Simulation summary

Experimentally, unstrained Ni3Mn (Pm-3m) has an ordered moment of 3.2 μB (for Mn, ordered alloy). PBEsol predicts that L12 Ni3Mn (Pm-3m) (+0.5% biaxial strain in the (111) plane) has a density of states within about 0.2 eV of the Fermi level of 1.117 states/eV per atom, a spin polarisation near the Fermi level of 9.29 %, a largest spin moment on one atom of 3.078 μB, an energy relative to the unstrained cell of 0.688 meV/atom and a mean in-plane stress, positive in tension of 2.205 GPa.
PBEsol gives tetragonal Fe4CoNi3 (I4/mmm) ([001] axis strained uniaxially by -1.5%) a density of states within about 0.2 eV of the Fermi level of 0.855 states/eV per atom, a spin polarisation near the Fermi level of -34.56 %, a largest spin moment on one atom of 2.511 μB, an energy relative to the unstrained cell of 0.972 meV/atom and a uniaxial stress, positive in tension of -2.074 GPa.
PBE predicts that Cd3B2Pb3C2 (P-6m2) has a density of states within about 0.2 eV of the Fermi level of 0.428 states/eV per atom.
r²SCAN predicts that orthorhombic FePtNi2 (Pmmm) has a density of states within about 0.2 eV of the Fermi level of 0.775 states/eV per atom, a mean Fermi velocity of 3.398 10⁵ m/s, a spin polarisation near the Fermi level of -58.49 % and a largest spin moment on one atom of 3.136 μB.
RPBE predicts that rhombohedral TiWCB (R3m) has a density of states within about 0.2 eV of the Fermi level of 0.386 states/eV per atom and a mean Fermi velocity of 4.411 10⁵ m/s.
PBEsol+D3 gives Mg3Cu3P4 (P-43m) a density of states within about 0.2 eV of the Fermi level of 0.528 states/eV per atom.
MS2 gives MnMoN2 (P-6m2) (remark: not the ground state) a density of states within about 0.2 eV of the Fermi level of 0.467 states/eV per atom, a mean Fermi velocity of 1.681 10⁵ m/s, a spin polarisation near the Fermi level of 53.29 % and a largest spin moment on one atom of 2.965 μB.
PBEsol predicts that an atomically thin sheet of AgGaSeTe (lattice fixed to that of InGaSeTe) has a density of states within about 0.2 eV of the Fermi level of 0.673 states/eV per atom.
rSCAN predicts that trigonal Hf2NbN3 (P-3m1) has a density of states within about 0.2 eV of the Fermi level of 0.325 states/eV per atom.
RPBE gives trigonal TiNbAlC (P-3m1) (under biaxial strain of +1.5% in the (0001) plane, other dimensions fixed) a density of states within about 0.2 eV of the Fermi level of 0.323 states/eV per atom.
PBE gives YAlGe (I41md) (remark: doubtful) a density of states within about 0.2 eV of the Fermi level of 0.138 states/eV per atom.
LDA gives trigonal Hf3Cr3C4 (P3m1) (remark: doubtful) a density of states within about 0.2 eV of the Fermi level of 0.338 states/eV per atom, a spin polarisation near the Fermi level of -8.99 % and a largest spin moment on one atom of 1.951 μB.
r²SCAN predicts that orthorhombic ZrTa3Si4 (Pmm2) (6 GPa) has a density of states within about 0.2 eV of the Fermi level of 0.379 states/eV per atom.
r²SCAN+rVV10 predicts that TaNb2V2N5 (R3m) has a density of states within about 0.2 eV of the Fermi level of 0.625 states/eV per atom.
PBE gives monoclinic HfTiMo2C4 (C2/m) (ε = -3% along [010], all other strain components zero) a density of states within about 0.2 eV of the Fermi level of 0.280 states/eV per atom, an energy relative to the unstrained cell of 17.93 meV/atom and a uniaxial stress, positive in tension of -18.52 GPa.
vdW-DF-cx+U predicts that tetragonal LaGdV2O6 (P4/mmm) (remark: not the ground state; doubtful) has a density of states within about 0.2 eV of the Fermi level of 0.637 states/eV per atom and a spin polarisation near the Fermi level of 49.31 %.
r²SCAN gives In2PSb (R3m) (-1% biaxial strain in the (0001) plane) a density of states within about 0.2 eV of the Fermi level of 0.031 states/eV per atom.
PBE gives Ba2ZrNbO6 (P4/mmm) (on the lattice of Sr2ZrNbO6) a density of states within about 0.2 eV of the Fermi level of 0.219 states/eV per atom.
PBE+D3(BJ) gives B2 CaTl (sheared by +2.25% between the [001] and [110] axes) a density of states within about 0.2 eV of the Fermi level of 0.484 states/eV per atom, a mean Fermi velocity of 9.298 10⁵ m/s, an energy relative to the unstrained cell of 1.550 meV/atom and a shear stress of 0.768 GPa.
rVV10 gives tetragonal Nb3RuCN2 (I4mm) a density of states within about 0.2 eV of the Fermi level of 0.602 states/eV per atom.
PBE predicts that tetragonal RuRh2Co2 (I4/mmm) has a density of states within about 0.2 eV of the Fermi level of 1.135 states/eV per atom, a spin polarisation near the Fermi level of -20.72 % and a largest spin moment on one atom of 1.775 μB.
vdW-DF-cx gives orthorhombic LiLaPbP2 (Pmmm) (ε_biax = -2.25% in the (001) plane) a density of states within about 0.2 eV of the Fermi level of 0.287 states/eV per atom and a mean in-plane stress, positive in tension of -3.698 GPa.
WC gives L10 PtZn (P4/mmm) (+0.5% biaxial strain in the (001) plane) a density of states within about 0.2 eV of the Fermi level of 0.217 states/eV per atom and a mean Fermi velocity of 11.10 10⁵ m/s.
LDA predicts that rhombohedral TiCr3O6 (R3) (sheared by +4.5% between the [1-100] and [0001] axes) has a density of states within about 0.2 eV of the Fermi level of 0.413 states/eV per atom, a spin polarisation near the Fermi level of -83.79 % and a largest spin moment on one atom of 2.945 μB.